First-principles data

monoclinic ZrO2 (space group #14), Re incorporated on the Zr sublattice (ReZr), in the growth that favours it most, with chemical potentials relative to the elements of 0 eV for Re and -6.31 eV for Zr; r2SCAN with HSE06 band edges (remark: not checked against measurements); ΔEf(q = -3) with the Fermi energy at the VBM: 15.12 eV
sphalerite (ZnS), Si incorporated on the S sublattice (SiS), in the growth that favours it most, with chemical potentials relative to the elements of 0 eV for Si and -1.97 eV for S; r2SCAN with HSE06 band edges (remark: an unsure finite-size correction; not checked against measurements); ΔEf(q = +4) with the Fermi energy at the VBM: 0.16 eV; ΔEf(q = +3) with the Fermi energy at the VBM: 0.73 eV
BiSbTe3 (space group #10), Cu interstitial (Cu_i), an ordered alloy, in the growth that favours it most, with chemical potentials relative to the elements of 0 eV for Cu; r2SCAN+rVV10 with HSE06 band edges (remark: an unsure finite-size correction; a lower state may be missing; not checked against measurements); ΔEf(q = +1) with the Fermi energy at the VBM: 0.25 eV; defect formation energy at mid-gap: 0.55 eV
rhombohedral Sb2Te3 (space group R-3m), Re on Sb's site, with the pure elements as reservoirs; HSE06 (remark: an unsure finite-size correction; a hybrid suits this metal reservoir poorly; not checked against measurements); ΔEf(q = 0) with the Fermi energy at the VBM: 1.44 eV; ΔEf(q = -1) with the Fermi energy at the VBM: 1.88 eV
ordered Ga0.5Al0.5Sb (space group #115), Cr incorporated on the Al sublattice (CrAl), an ordered alloy, in the growth that favours it most, with chemical potentials relative to the elements of -0.13 eV for Cr and -0.31 eV for Al; r2SCAN+rVV10 with HSE06 band edges (remark: not checked against measurements); ΔEf(q = 0) with the Fermi energy at the VBM: 1.60 eV; ΔEf(q = -1) with the Fermi energy at the VBM: 2.20 eV; ΔEf(q = -2) with the Fermi energy at the VBM: 3.28 eV; defect formation energy at mid-gap: 1.60 eV
ordered In0.25Al0.75As (space group #215), Ca incorporated on the In sublattice (CaIn), an ordered alloy, in the growth that favours it most, with chemical potentials relative to the elements of -2.56 eV for Ca and -0.74 eV for In; r2SCAN with HSE06 band edges (remark: the defect may not keep this charge in a larger cell; not checked against measurements); ΔEf(q = +1) with the Fermi energy at the VBM: 2.79 eV
Ge4Se3S (space group P-1), interstitial Pd, an ordered alloy, in the growth that favours it most, with chemical potentials relative to the elements of -0.94 eV for Pd; r2SCAN+rVV10 with HSE06 band edges (remark: a lower state may be missing; the defect may not keep this charge in a larger cell; not checked against measurements); ΔEf(q = +3) with the Fermi energy at the VBM: 1.40 eV
α-quartz SiO2, Ag incorporated on the Si sublattice (AgSi), in the growth that favours it most, with chemical potentials relative to the elements of 0 eV for Ag and -6.86 eV for Si; r2SCAN with HSE06 band edges (remark: not converged with the cell's size; an unsure finite-size correction; not checked against measurements); ΔEf(q = +3) with the Fermi energy at the VBM: 3.24 eV
rhombohedral Bi2Te3 (space group #166), P incorporated on the Bi sublattice (PBi), in the growth that favours it most, with chemical potentials relative to the elements of 0 eV for P and -0.67 eV for Bi; r2SCAN+rVV10 with HSE06 band edges (remark: not checked against measurements); ΔEf(q = 0) with the Fermi energy at the VBM: 0.66 eV; ΔEf(q = -1) with the Fermi energy at the VBM: 1.75 eV; ΔEf(q = -2) with the Fermi energy at the VBM: 2.80 eV; defect formation energy at mid-gap: 0.66 eV
ordered In0.5Al0.5P (space group #115), Bi incorporated on the P sublattice (BiP), with the pure elements as reservoirs; HSE06 (remark: not converged with the cell's size; not checked against measurements); ΔEf(q = +1) with the Fermi energy at the VBM: 1.47 eV
rhombohedral Bi2Se3 (space group #166), Mg interstitial (Mg_i), in the growth that favours it most, with chemical potentials relative to the elements of -2.21 eV for Mg; r2SCAN+rVV10 with HSE06 band edges + a hydrogenic model with r2SCAN's band mass (remark: a lower state may be missing; not checked against measurements); ΔEf(q = +1) with the Fermi energy at the VBM: 0.16 eV; ΔEf(q = 0) with the Fermi energy at the VBM: 0.97 eV
rhombohedral MoS2, K incorporated on the Mo sublattice (KMo), in the growth that favours it most, with chemical potentials relative to the elements of -2.29 eV for K and -2.79 eV for Mo; r2SCAN+rVV10 with HSE06 band edges (remark: an unsure finite-size correction; not checked against measurements); ΔEf(q = -3) with the Fermi energy at the VBM: 9.51 eV; ΔEf(q = -4) with the Fermi energy at the VBM: 11.26 eV
Dy2O3 (space group Ia-3), Re on Dy's site, on the 8a site with 6 O neighbours at a mean 2.28 Å, in the growth that favours it most, with chemical potentials relative to the elements of 0 eV for Re and -5.42 eV for Dy; r2SCAN with HSE06 band edges (remark: an unsure finite-size correction; the guest's 4f shell is frozen; not checked against measurements); ΔEf(q = +4) with the Fermi energy at the VBM: -7.04 eV
MgAl2O4 spinel (space group Fd-3m), interstitial Mn, in the growth that favours it most, with chemical potentials relative to the elements of 0 eV for Mn; r2SCAN with HSE06 band edges (remark: a lower state may be missing; an unsure finite-size correction; not checked against measurements); ΔEf(q = +4) with the Fermi energy at the VBM: -7.33 eV; ΔEf(q = +3) with the Fermi energy at the VBM: -5.94 eV
α-quartz GeO2 (space group #152), Li incorporated on the Ge sublattice (LiGe), with the pure elements as reservoirs; HSE06 (remark: not checked against measurements); ΔEf(q = -2) with the Fermi energy at the VBM: 13.19 eV; ΔEf(q = -3) with the Fermi energy at the VBM: 17.88 eV
2H-MoTe2 (space group #194), B incorporated on the Mo sublattice (BMo), in the growth that favours it most, with chemical potentials relative to the elements of -0.23 eV for B and -0.92 eV for Mo; r2SCAN+rVV10 with HSE06 band edges (remark: a lower state may be missing; not checked against measurements); ΔEf(q = -2) with the Fermi energy at the VBM: 4.91 eV; ΔEf(q = -3) with the Fermi energy at the VBM: 6.23 eV
cubic Sc2O3, Er incorporated on the Sc sublattice (ErSc), on the 24d site with 6 O neighbours at a mean 2.12 Å, with chemical potentials relative to the elements of 0 eV for Er and 0 eV for Sc; r2SCAN with HSE06 band edges (remark: the guest's 4f shell is frozen; not checked against measurements); ΔEf(q = 0) with the Fermi energy at the VBM: 0.38 eV; defect formation energy at mid-gap: 0.38 eV
trigonal LiNbO3, Sr incorporated on the Nb sublattice (SrNb), in the growth that favours it most, with chemical potentials relative to the elements of -6.12 eV for Sr and -7.72 eV for Nb; r2SCAN with HSE06 band edges (remark: not converged with the cell's size; not checked against measurements); ΔEf(q = +3) with the Fermi energy at the VBM: 1.41 eV; ΔEf(q = +2) with the Fermi energy at the VBM: 3.06 eV; ΔEf(q = +1) with the Fermi energy at the VBM: 4.24 eV; ΔEf(q = 0) with the Fermi energy at the VBM: 6.13 eV; ΔEf(q = -1) with the Fermi energy at the VBM: 7.53 eV; ΔEf(q = -3) with the Fermi energy at the VBM: 11.31 eV
rutile MgF2, Nb incorporated on the Mg sublattice (NbMg), in the growth that favours it most, with chemical potentials relative to the elements of 0 eV for Nb and -3.05 eV for Mg; r2SCAN with HSE06 band edges (remark: an unsure finite-size correction; not checked against measurements); ΔEf(q = +3) with the Fermi energy at the VBM: -10.53 eV; ΔEf(q = +2) with the Fermi energy at the VBM: -8.45 eV
GaAl3P4 (space group P-43m), W on Al's site, an ordered alloy, in the growth that favours it most, with chemical potentials relative to the elements of -0.43 eV for W and -1.08 eV for Al; r2SCAN with HSE06 band edges (remark: not checked against measurements); ΔEf(q = +2) with the Fermi energy at the VBM: 1.49 eV; ΔEf(q = +1) with the Fermi energy at the VBM: 1.62 eV; ΔEf(q = 0) with the Fermi energy at the VBM: 3.08 eV; ΔEf(q = -1) with the Fermi energy at the VBM: 5.22 eV; ΔEf(q = -2) with the Fermi energy at the VBM: 8.09 eV; defect formation energy at mid-gap: 2.78 eV
ordered Mg0.5Zn0.5Se (space group #115), Ru incorporated on the Mg sublattice (RuMg), an ordered alloy, in the growth that favours it most, with chemical potentials relative to the elements of 0 eV for Ru and -2.12 eV for Mg; r2SCAN+rVV10 with HSE06 band edges (remark: an unsure finite-size correction; not checked against measurements); ΔEf(q = +3) with the Fermi energy at the VBM: 0.96 eV
galena (PbS), Na interstitial (Na_i), in the growth that favours it most, with chemical potentials relative to the elements of -1.24 eV for Na; r2SCAN+rVV10 with HSE06 band edges + a hydrogenic model with r2SCAN's band mass (remark: a lower state may be missing; not checked against measurements); ΔEf(q = 0) with the Fermi energy at the VBM: 1.45 eV
WO3 (space group #14), Se incorporated on the O sublattice (SeO), on the 4e site with 2 W neighbours at a mean 1.97 Å, in the growth that favours it most, with chemical potentials relative to the elements of 0 eV for Se and -2.3 eV for O; r2SCAN with HSE06 band edges (remark: a lower state may be missing; not checked against measurements); ΔEf(q = +4) with the Fermi energy at the VBM: -7.30 eV; ΔEf(q = +1) with the Fermi energy at the VBM: -0.24 eV; ΔEf(q = 0) with the Fermi energy at the VBM: 2.12 eV
alpha-Si3N4, Y incorporated on the Si sublattice (YSi), on the 6c site with 4 N neighbours at a mean 1.74 Å, with the pure elements as reservoirs; HSE06 (remark: a hybrid suits this metal reservoir poorly; not checked against measurements); ΔEf(q = -3) with the Fermi energy at the VBM: 15.92 eV
YAl3N4 (space group Cm), Cd on Y's site, an ordered alloy, in the growth that favours it most, with chemical potentials relative to the elements of 0 eV for Cd and -2.89 eV for Y; r2SCAN with HSE06 band edges (remark: the host itself is unstable; the chemical potentials are unsure; not checked against measurements); ΔEf(q = +2) with the Fermi energy at the VBM: 0.64 eV; ΔEf(q = 0) with the Fermi energy at the VBM: 1.57 eV; ΔEf(q = -1) with the Fermi energy at the VBM: 2.79 eV; defect formation energy at mid-gap: 0.94 eV
wurtzite InN (space group P63mc), Br on N's site, with chemical potentials relative to the elements of -1.53 eV for Br and -0.2 eV for N; r2SCAN with HSE06 band edges (remark: an unsure finite-size correction; not converged with the cell's size; not checked against measurements); ΔEf(q = +2) with the Fermi energy at the VBM: -0.76 eV; defect formation energy at mid-gap: -0.08 eV
Ga7AlAs8 (space group F-43m), Br on As's site, an ordered alloy, on the 16e site with 4 Ga neighbours at a mean 2.46 Å, in the growth that favours it most, with chemical potentials relative to the elements of -1.56 eV for Br and -0.9 eV for As; r2SCAN with HSE06 band edges + a hydrogenic model with r2SCAN's band mass (remark: not checked against measurements); ΔEf(q = +1) with the Fermi energy at the VBM: 1.86 eV; ΔEf(q = 0) with the Fermi energy at the VBM: 3.33 eV
ordered Hf0.5Zr0.5O2 (space group #2), Ar interstitial (Ar_i), an ordered alloy, in the growth that favours it most, with chemical potentials relative to the elements of 0 eV for Ar; r2SCAN with HSE06 band edges (remark: a lower state may be missing; not checked against measurements); ΔEf(q = +2) with the Fermi energy at the VBM: 3.38 eV; ΔEf(q = +1) with the Fermi energy at the VBM: 5.21 eV; ΔEf(q = 0) with the Fermi energy at the VBM: 6.54 eV; defect formation energy at mid-gap: 6.54 eV
ordered GeSe0.25S0.75 (space group #2), Al interstitial (Al_i), an ordered alloy, in the growth that favours it most, with chemical potentials relative to the elements of -2.25 eV for Al; r2SCAN+rVV10 with HSE06 band edges (remark: a lower state may be missing; not checked against measurements); ΔEf(q = +3) with the Fermi energy at the VBM: 1.12 eV; ΔEf(q = +2) with the Fermi energy at the VBM: 1.53 eV; ΔEf(q = +1) with the Fermi energy at the VBM: 2.01 eV; defect formation energy at mid-gap: 2.82 eV
Al7BN8 (space group #8), Ag incorporated on the Al sublattice (AgAl), an ordered alloy, on the 4b site with 4 N neighbours at a mean 1.90 Å, in the growth that favours it most, with chemical potentials relative to the elements of 0 eV for Ag and -2.23 eV for Al; r2SCAN with HSE06 band edges + a polaron self-interaction correction (remark: the host itself is unstable; the chemical potentials are unsure; not checked against measurements); ΔEf(q = -1) with the Fermi energy at the VBM: 7.28 eV; defect formation energy at mid-gap: 4.74 eV
ordered ZnSe0.25S0.75 (space group #215), N interstitial (N_i), an ordered alloy, in the growth that favours it most, with chemical potentials relative to the elements of -1.03 eV for N; r2SCAN with HSE06 band edges (remark: a lower state may be missing; not checked against measurements); ΔEf(q = +2) with the Fermi energy at the VBM: 3.75 eV; ΔEf(q = +1) with the Fermi energy at the VBM: 3.40 eV; ΔEf(q = 0) with the Fermi energy at the VBM: 4.41 eV; ΔEf(q = -1) with the Fermi energy at the VBM: 6.50 eV; ΔEf(q = -2) with the Fermi energy at the VBM: 9.73 eV; defect formation energy at mid-gap: 4.41 eV
ordered inverse spinel Zn2SnO4 (space group #91), N interstitial (N_i), in the growth that favours it most, with chemical potentials relative to the elements of -1.03 eV for N; r2SCAN with HSE06 band edges (remark: a lower state may be missing; not checked against measurements); ΔEf(q = +2) with the Fermi energy at the VBM: 1.86 eV; ΔEf(q = +1) with the Fermi energy at the VBM: 3.16 eV; ΔEf(q = 0) with the Fermi energy at the VBM: 5.38 eV; ΔEf(q = -1) with the Fermi energy at the VBM: 8.60 eV; defect formation energy at mid-gap: 4.79 eV